First-principles data

| formula | system | functional | remark | result |
|---|---|---|---|---|
| wurtzite CoO(0001) with 5.7 bridging OH per nm² (a model of cobalt's native oxide) | reaction O-H* + HfCl4 → O-HfCl3* + HCl at a full inhibitor layer of butanethiol (bound by BuSH + OH* → C4H9S* + H2O; 5.7 per nm²), less one molecule per cell,, 1.40 nm² cell | HSE06-D3(BJ)//r2SCAN+rVV10 | not checked against measurements; from a constrained structure, not a true saddle; the top may be a constrained point on the way into the layer | transition-state energy relative to the separated reactants 0.07 eV; inhibitor-induced shift in transition-state energy (inhibited minus uninhibited surface, each at its best site) 2.77 eV |
| interstitial H at the metastable form of the coincidence interface of NiAl(110) with N-terminated wurtzite AlN(000-1) | one solute per 0.93 nm² of interface, lattice-matched at 8:11 surface cells with a 12.4° twist, mismatch strain of 3.7% and -2.7% taken up by AlN | r2SCAN | not checked against measurements; an idealized interface, with no sites tried inside the AlN; the clean interface may be only metastable; the conductor would break within itself first; the fracture surfaces are metastable; includes a transfer of charge that parted faces wouldn't have | surface segregation energy of an interstitial solute from bulk NiAl onto the AlN fracture surface (< 0 when bound) -3.22 eV |
| clean (001) face of TiSi2 in the C54 structure | Cl atom (bonded to Zr, and to Ti of the surface; Cl-Zr 2.77 Å, Cl-surface Ti 2.64 Å; one of 2 alike) of intact adsorbed ZrCl4, surface coverage 0.64 nm⁻² | PBEsol ΔSCF on r2SCAN+rVV10 geometries | its lab check passed, but had no case like this; the thin slab distorts; the surface is metastable, as it has a lower form; partly dissociated, with a bond stretched by over 18% | BE(Cl 2p3/2) relative to the Fermi edge with single-line experimental calibration 198.71 eV |
| 4H-SiC(0001) surface with each topmost Si atom terminated by one OH group | band of the O-H stretch of weakly hydrogen-bonded OH bonded to Si (one mode per cell) at the reacting site after the step O-H* + SiMe3(NMe2) → O-SiMe3* + HNMe2, cell area 1.0 nm² | r2SCAN+rVV10 | an idealized termination; the product may have lower forms | ω_harm 3691 cm-1; vibrational wavenumber in the harmonic approximation with hydrogen exchanged for deuterium 2686 cm-1 |